Computed values

* MgYAu₄Zn₂ (space group R3̄m, #166): SCAN+rVV10 electronic DOS in a window of about ±0.4 eV centered on the Fermi energy 0.344 states/eV per atom